Calculated properties

Crystal  Symmetry  System  Functional  Remark  Result  measured
millerite (NiS)  R3m, No. 160  (11-20) surface, t$_{film}$ = 18.8 Å  optB86b-vdW  -  N(E) within ~0.2 eV of E$_F$ 0.441 states/eV per atom  -
Ba$_3$Si$_4$  P4$_2$/mnm, No. 136  Ba$_{i}^{0}$ center, 28 atoms/cell  DFT-PBE  -  calculated highest occupied to lowest unoccupied eigenvalue gap 0.000 eV  -
rhombohedral AuCrS₂  No. 166  neutral oxygen interstitial, 28-atom supercell  DFT-PBE  -  M$_{tot}$ per cell 21 Bohr magnetons; max. atomic spin moment m$_s$ 2.881 Bohr magnetons  -
Pd$_2$Si  P-62m, No. 189  -  LAK  -  N(E) within ~0.4 eV of E$_F$ 0.212 states/eV per atom  -
CdHgSSe  R3m  (11-20) surface, 8.4 Å film  DFT (LDA)  -  VBM depth below vacuum 5.75 eV  -
Sn$_2$GeSi$_5$  Pm, No. 6  -  MACE-MPA-0 (machine-learned potential)  -  ΔH$_f$ 0.09 eV atom⁻¹  -
HfZr$_3$C$_2$N$_2$  Cmmm, No. 65  -  DFT-PBE  -  mean atomic volume 12.5 Å³/atom  -
Fe3Co2Ni  P-3m1  (11-20) surface, 4.0 Å film  DFT-PBE  -  N(E) within ~0.2 eV of E$_F$ 0.769 states/eV per atom; spin polarisation in the vicinity of the Fermi level -57.61 %; max. atomic spin moment m$_s$ 2.909 Bohr magnetons  -
WZ AlAs  -  (10-10) surface, t$_{film}$ = 13.9 Å  DFT-PBEsol  -  electron affinity 3.96 eV  AlAs (F-43m): electron affinity 3.5 eV (approximate value)
LiCaMg$_3$B$_3$N$_6$  R-3m, No. 166  -  DFT-PBEsol  -  average ε$_∞$ 4.750; static refractive index n(0) averaged over directions 2.179; signed birefringence (n$_ε$ − n$_ω$) 0.102  -
PdNiGe$_2$  Pmn2$_1$, No. 31  (100) surface, t$_{film}$ = 7.1 Å  PW91  doubtful: it includes the strain energy of another functional's geometry  specific surface energy 1.27 J/m^2  -
Ru2GeSi  P21  (100) surface, 14.4 Å film  DFT-r2SCAN  -  specific surface energy 1.94 J/m^2  -
GaAl6  C2/m  neutral Al vacancy (next to 12 Al), 35-atom cell  DFT-PBE  -  N(E) within ~0.4 eV of E$_F$ 0.403 states/eV per atom  -
Hf$_2$WTiC$_4$  C2/m, No. 12  (010) surface, t$_{film}$ = 7.9 Å  DFT-r2SCAN  -  electron work function 3.58 eV  -
MoP  P6$_3$/mmc, No. 194  (10-10) surface, t$_{film}$ = 8.3 Å  DFT-PBEsol  -  specific surface energy 1.78 J/m^2  -
SnGeTe2  Cm  (010) surface, 8.6 Å film  DFT-PBE  -  calculated band-gap energy 0.66 eV  -